First-principles data

Crystal  Space group  System  Functional  Effective mass of electrons [mₑ]
Cu2ScAlO4  P-6m2  +3% biaxial strain in the (11-20) plane  DFT-LDA  0.59
YInN2  C2/m  -  DFT-LDA  0.08